Simulation summary

Q: What does PBEsol with a finer k-mesh on r2SCAN+rVV10 geometries give for a shorted metal-ferroelectric-metal structure of Pca2_1 Hf0.5Zr0.5O2(001) with Mo(110) as top and bottom electrodes (8 cation planes thick, ordered alloy, bcc Mo strained to fit the film, abrupt single-domain model, polarization counted from cubic fluorite, with Hf in place of all the outermost cations at its top interface) (remark: not checked against measurements)?
A: The energy of the up-polarized state relative to the down-polarized state is -0.01 J/m².